CH3N(C)CHCH(O)N(CH2)CH3 adsorbed on Co(0001)
functional: rev-vdW-DF2
net Bader charge on the adsorbate: -1.31 e
work function change on adsorption (one adsorbate per 0.85 nm²): -1.54 eV
highest harmonic wavenumber of the adsorbate: 3041 cm-1

I* on Si-terminated tetragonal WSi2(112) pre-covered with 4.0 N(CH3)2 nm⁻², surface cell area 1.24 nm²
functional: rev-vdW-DF2
net Bader charge on the adsorbate: -0.45 e
work function change on adsorption: 0.32 eV
highest harmonic wavenumber of the adsorbate: 110 cm-1

CoCp(CO)2 adsorbed on bare GaAs(110), molecular adsorption, coverage 0.74 nm⁻²
functional: r²SCAN+rVV10
net Bader charge on the adsorbate: 0.16 e
vacuum level shift on adsorption: -1.05 eV

EtOH adsorbed on bare 4H-SiC(11-20), molecular adsorption, coverage 0.93 nm⁻²
functional: r²SCAN+rVV10
remark: at best metastable, as a reacted form is lower in r2SCAN+rVV10
net Bader charge on the adsorbate: -0.09 e
vacuum level shift on adsorption: -0.90 eV

SiHI2 adsorbed on Ru/Si-terminated CsCl-type RuSi(110) precovered with 14.4 Si per nm², surface cell area 0.97 nm²
functional: rev-vdW-DF2
net Bader charge on the adsorbate: -0.25 e
work function change on adsorption: 0.45 eV
highest harmonic wavenumber of the adsorbate: 2114 cm-1

ZnMe2 adsorbed on bare monoclinic HfO2(-111), molecular adsorption, coverage 0.76 nm⁻²
functional: r²SCAN+rVV10
net Bader charge on the adsorbate: 0.01 e
vacuum level shift on adsorption: -0.07 eV

C2 adsorbed on Al/Ru-terminated RuAl(110)
functional: rev-vdW-DF2
net Bader charge on the adsorbate: -1.67 e
work function change on adsorption (one adsorbate per 1.01 nm²): 0.20 eV
highest harmonic wavenumber of the adsorbate: 1447 cm-1

Rh(CH2CHCH2)(CO)2 adsorbed on Si-terminated MnP-type RhSi(011) (axes b < a < c) precovered with 12.6 H per nm², surface cell area 1.58 nm²
functional: rev-vdW-DF2
remark: the layer rearranges into a higher form than its reference, and a lower one may exist
net Bader charge on the adsorbate: -0.90 e
work function change on adsorption: -0.16 eV
highest harmonic wavenumber of the adsorbate: 3149 cm-1